Formula  Symmetry  System  Method  Remark  net magnetic moment of the simulation cell (spin only) [μB]  Maximum local spin moment [μB]
NaCl-type radium oxide  -  La substituting for Ra, 1 in 16  HSE  doubtful  0.000  0.000
InGa3N4  P-4m2  neutral missing In atom, 32-atom cell  r2SCAN+D3(BJ)  -  3  0.579
BaYAgSSe2  Cmcm  Bi substituting for Se, 1 in 12  r²SCAN  -  1  0.273
ScO2 (scandium dioxide)  C2/m  P substituting for O (next to 4 Sc), 1 in 16  LDA  -  1  0.698
Mg7ReC12  Cm  far pair  HSE  doubtful: a hybrid seldom loses a moment, so this one has probably kept a false state from its start  0.000  0.000
Cd3AsCl2Br  Pm  neutral Cl interstitial, 28-atom cell  LDA  doubtful  0.333  0.109
In2TiO5 (indium titanate)  Cmcm  neutral missing In atom, 48-atom cell  GGA-PBEsol  -  3  0.468
MnPdO4  -  N substituting for O (next to 2 Mn and 1 Pd) in a sheet, 1 in 24  GGA-PBEsol  not the ground state  17  2.578